First-principles data

aqueous [Hf(C6H4O2)2(OH)2]²⁻, distorted octahedral, singlet, ligand bound by 4 phenolic O; ligand, in any protonation state: catecholate
functional: B3LYP-D4/C-PCM with no outer waters
shortest bond length from Hf to the ligand's phenolic O: 2.137 Å
longest bond length from Hf to the ligand's phenolic O: 2.156 Å
r(Hf-OH): 2.058 Å